Simulation summary

According to LDA, a film with its surfaces parallel to the (110) planes of FeP4 (≈9 Å thick, P → As substitution at the outermost P sites) has an ionization energy of 5.1 eV. According to r2SCAN, Ir2PuSi2 (P4/nmm) (remark: not the ground state) has a volume of 17 Å³/atom. At the LDA level, IrTi (Cmcm) shows a density of states within about 0.4 eV of the Fermi level of 0.816 states/eV per atom. At the SevenNet-0 (machine-learned potential) level, a (010)-oriented surface of Sc2S3 (C2/c) (16.3 Å thick) shows a surface energy of 0.5 J/m2. At the TPSS level, GaAlCs2C4O12 (P-1) (remark: doubtful: it includes the strain energy of another functional's geometry) shows a formation energy of -1.8 eV/atom. According to HSE06, the (100) surface of Zr2Co2Al (Immm) (4.0 Å film) (remark: doubtful) has a density of states within about 0.2 eV of the Fermi level of 0.411 states/eV per atom. At the r2SCAN+rVV10 level, a (100)-oriented surface of FeNbGe (Pnma) (12.5 Å thick) shows a density of states within about 0.2 eV of the Fermi level of 0.815 states/eV per atom. According to HSE06, Al2Zn2Gd (Fmmm) has a density of states within about 0.4 eV of the Fermi level of 0.228 states/eV per atom, a spin polarisation near the Fermi level of -10.59 % and a largest spin moment on one atom of 7.158 μB. At the OFR2 level, a Ni_{Pt}^0 center in Cu3Ni2Pt (Cm) (36 atoms/cell) (remark: doubtful) shows a spin polarisation near the Fermi level of -27.87 % and a largest spin moment on one atom of 0.409 μB. At the SOGGA level, MoRhCo2 (P3m1) shows a net magnetic moment of 0.8 μB/atom. At the r2SCAN level, Al2Ga3InN4P2 (C2) shows a mean distance from Ga to its 4 nearest neighbours of 2.099 Å and a mean distance from In to its 4 nearest neighbours of 2.173 Å. At the HISS level, a (001)-oriented surface of CuSc2Se (Cmcm) (11.6 Å thick) shows a work function of 3.2 eV.